Simulation summary

According to r2SCAN+U, Li2VO2(PO4) in Pna2_1 (species: HF) has an energy liberated on incorporation of HF of 1.01 eV per molecule and a HF mass uptake (step 1) of 13.9 %.